Calculated properties

When the band of the O-H stretch of hydrogen-bonded OH bonded to Si (the lower in wavenumber of 2 such; one mode per cell) at the reacting site after the step Mg-O-H* + Hf(NMe2)4 → Mg-O-Hf(NMe2)3* + HNMe2 (earlier: MgCp2 binds at O-H and loses Cp as CpH, then H2O replaces the grafted group's Cp with OH, releasing CpH) on low-cristobalite SiO$_{2}$(101) (single-silanol coverage: 4.9 nm⁻²) (1.6 nm² surface cell) is calculated with PBEsol (remark: not checked against measurements; the product may have lower forms), the absolute IR intensity A per cell (E-field perpendicular to the surface) is 1300 km/mol.